{"formula": "cubic Y7In", "sg": "Fm-3m", "xc": "r²SCAN", "average In Bader charge [e]": -2.29}
{"formula": "SrAuIn5", "sg": "P4/mmm", "xc": "r²SCAN", "average Sr Bader charge [e]": 1.25, "average Au Bader charge [e]": -1.11, "average In Bader charge [e]": -0.03}